- WIr2Al (P4/mmm), (110) surface, 8.0 Å film: PBEsol calculated energy gap 0.00 eV
- BaCuGa2 (Cmcm), (001) surface, 14.2 Å film: PBEsol calculated energy gap 0.00 eV
- PdAuSb2 (P-3m1), (10-10) surface, 14.7 Å film: WC calculated energy gap 0.00 eV
- AuAsTe (C2/m), (001) surface, 6.6 Å film: mTASK calculated energy gap 0.86 eV
- CsPbSb (Cmc21): HSE06 calculated energy gap 0.70 eV
- KPF6(11-20) slab (R-3, rhombohedral), 7.3 Å slab: HSE06 calculated energy gap 9.62 eV
- TiPt3CuAg (Pm, monoclinic): HSE06 calculated energy gap 0.00 eV
- NbPt2 (Immm): HSE03+SOC calculated energy gap 0.00 eV